[r2SCAN] amorphous indium zinc oxide with an atomic In:Zn ratio of 5:1, In atom (bonded to 6 O; to 7 O without the defect; 3.74 Å from the defect) at an O vacancy with one H 2.3 Å away (charge -1; as H on metal; the missing O was bonded to 1 In and 2 Zn; the metals nearest to the vacant site are Zn at 1.5 Å, Zn at 1.6 Å, In at 1.8 Å, In at 3.0 Å and In at 3.7 Å) (remark: not checked against measurements; a learned potential made the glass; it may ionize in a larger cell; metals trap two of the electrons, and in HSE06 such forms are almost never as stable as charge +1; without the cell's charged background, about 0.2 eV higher per unit of positive charge; with the core hole its sign may differ): initial-state indium 1s core-electron binding energy minus its mean value in the film without defects = -0.12 eV, In 1s binding energy shift in the initial-state approximation, relative to the same atom without the defect = -0.36 eV